DFT results

## Ti4PtZn (C2/m)
LDA results
first-shell ⟨d⟩ at the Ti site: 2.864 Å

## Ti3Se2O4 (C2)
PBE results
first-shell ⟨d⟩ at the Ti site: 1.811 Å